GaN, K_Ga, charge -1, spin 1/2, about Cs symmetry, nucleus: Ga with 4 N at 1.94 to 1.95 Å, 3.27 Å from the atom with the most spin; hybrid DFT (HSE06) (remark: the isotropic part lacks core polarization); isotropic ⁶⁹Ga hyperfine coupling a -5.43 MHz; axial ⁶⁹Ga hyperfine coupling b (A∥ = a + 2b) 0.54 MHz
GaP, (S_P–O_P) defect complex, charge +1, spin 1/2, about Cs symmetry, nucleus: Ga with 4 P at 2.35 to 2.36 Å, 3.93 Å from the atom with the most spin, mean of 2 alike; PBEsol on HSE06 geometries (remark: this charge is never the stable one; the isotropic part lacks core polarization); isotropic ⁶⁹Ga hyperfine coupling a 82.5 MHz; axial ⁶⁹Ga hyperfine coupling b (A∥ = a + 2b) 5.02 MHz
beta-Ga2O3 [C2/m], Ti on Ga's site, charge 0, spin 1/2, on the Ga site with 6 O at a mean 2.00 Å, about Cs symmetry, nucleus: Ga with 4 O at 1.83 to 1.86 Å, 3.45 Å from the atom with the most spin, mean of 2 alike; hybrid DFT (HSE06) (remark: rough, as it's sensitive to the k-mesh; the isotropic part lacks core polarization); isotropic ⁶⁹Ga hyperfine coupling a 8.66 MHz; axial ⁶⁹Ga hyperfine coupling b (A∥ = a + 2b) 0.58 MHz
InGaZnO4 [P2/m], Tc on Ga's site, Ga and Zn ordered in rows, charge +1, spin 3/2, about Cs symmetry, nucleus: Ga with 5 O at 1.86 to 2.21 Å, 3.41 Å from the atom with the most spin, mean of 2 alike; r2SCAN on HSE06 geometries (remark: the isotropic part lacks core polarization; in a test radical the isotropic part was over 25% off the all-electron value); isotropic ⁶⁹Ga hyperfine coupling a 54.2 MHz; axial ⁶⁹Ga hyperfine coupling b (A∥ = a + 2b) 1.87 MHz
GaAs, Os_Ga, charge 0, spin 1/2, about C3v symmetry, nucleus: Ga with 4 As at 2.45 Å, 7.96 Å from the atom with the most spin, mean of 3 alike; PBEsol on HSE06 geometries (remark: sensitive to the k-mesh; rough, as it's sensitive to the k-mesh; the isotropic part lacks core polarization); isotropic ⁶⁹Ga hyperfine coupling a 46.5 MHz; axial ⁶⁹Ga hyperfine coupling b (A∥ = a + 2b) 1.09 MHz
α-Al2O3, (Cu_i–Ga_Al) defect complex, charge +2, spin 1/2, about C1 symmetry, nucleus: Ga with 6 O at 1.86 to 2.17 Å, part of the defect, 3.76 Å from the atom with the most spin; hybrid DFT (HSE06) (remark: the isotropic part lacks core polarization); isotropic ⁶⁹Ga hyperfine coupling a 5.21 MHz; axial ⁶⁹Ga hyperfine coupling b (A∥ = a + 2b) 1.28 MHz